Computed values

ordered CaHf$_{0.5}$Ti$_{0.5}$O$_{3}$ (R3) was studied in DD-r2SCANH with spin-orbit coupling, where its DD-r²SCANH E$_{g}$(min. direct) − E$_{g}$(fundamental) equals 0.04 eV.

As$_{2}$Ca$_{6}$Ga$_{2}$Se$_{5}$ (R3m) was studied in DD-r2SCANH with spin-orbit coupling, where its DD-r²SCANH E$_{g}$(min. direct) − E$_{g}$(fundamental) equals 0.12 eV.